Computed values

ordered In0.125Ga0.375Al0.5As (R3m, #160) / PET-OMat-S (machine-learned potential) (remark: without LO-TO splitting) / highest zone-center phonon frequency: 364 cm⁻¹
Mn5Al3 (Im-3m) / r2SCAN meta-GGA / volume: 14.2 Å³ per atom